First-principles data

## H interstitial in amorphous InGaZnO4
HSE06 (relaxed in HSE06) results
remark: a learned potential made the glass; probably too shallow; leaves out levels buried in the valence band
inter-site standard deviation of the occupied Kohn-Sham eigenvalue of H, charge -1: 0.22 eV

## interstitial H in amorphous In-Ga oxide (In:Ga = 3:1)
r2SCAN meta-GGA results
remark: a learned potential made the glass; probably too shallow; leaves out levels buried in the valence band; some of its traps are shallow in r2SCAN, and may ionise in a larger cell
inter-site standard deviation of the occupied Kohn-Sham eigenvalue of H, charge -1: 0.22 eV